First-principles data

At the HSE06-D3(BJ)//r2SCAN+rVV10 level, the reaction Zr* + 4 F* + SiI4(g) → ZrF3I(g) + SiFI3(g) at the added Zr atom (originally bonded to 6 F) on β-phase ZrF4(100) with a single added ZrF4 unit (1.54 nm² cell) (remark: r2SCAN+rVV10 missed its lab check on which materials etch) shows an overall reaction energy per atom removed of 1.49 eV.
According to HSE06-D3(BJ)//r2SCAN+rVV10, the reaction La* + 3 Cl* + 3 NH3(g) → La vacancy + La(NH2)3(g) + 3 HCl(g) at a top La atom (originally bonded to 8 Cl) on LaCl3(10-10) (1.96 nm² cell) (remark: r2SCAN+rVV10 missed its lab check on which materials etch) has an overall reaction energy per atom removed of 9.67 eV.
According to RPBE//r2SCAN+rVV10, the reaction Zr* + 4 F* + HNMe2(g) → Zr vacancy + ZrF3(NMe2)(g) + HF(g) at a top Zr atom (originally bonded to 6 F; already out on the surface, 6.4 Å from its lattice site) on fluorinated (-111) surface of monoclinic ZrO2 with 18.0 F atoms per nm² (in a rebuilt form of the surface, 1.33 nm² cell) (remark: r2SCAN+rVV10 missed its lab check on which materials etch; the surface has many rebuilt forms, and lower ones may exist; the surface is metastable, as it has a lower form) has an overall reaction energy per atom removed of 2.10 eV.
At the ωB97M-V//r2SCAN+rVV10 level, the reaction Sn* + 4 F* + C2H6(g) → Sn vacancy + SnF3(C2H5)(g) + HF(g) at a top Sn atom (originally bonded to 6 F) on SnF4(001) (1.65 nm² cell) (remark: r2SCAN+rVV10 missed its lab check on which materials etch) shows an overall reaction energy per atom removed of 4.51 eV.